Computed values

We ran r2SCAN+rVV10 on the reaction Si-O-H* + Zr(NMe2)4 → Si-O-Zr(NMe2)3* + HNMe2 (next cycle's ligand exchange; following O-H* + SiCl4 → O-SiCl3* + HCl and then O-SiCl3* + H2O → O-SiCl2(OH)* + HCl and then O-SiCl2(OH)* + H2O → O-SiCl(OH)2* + HCl and then O-SiCl(OH)2* + H2O → O-Si(OH)3* + HCl; the grafted Si is bonded to one O of the surface) on (101) face of α-cristobalite (SiO2) bearing 4.9 single silanols (≡Si–OH) per square nanometre (1.63 nm² supercell) (remark: this method missed its lab check on barriers; no saddle was found; the barrier from the intact adsorbed state is unknown) and found that its activation barrier (from the start of the path) is 0.00 eV and its overall barrier (largest rise from any state to a later one, desorption included) is 0.73 eV.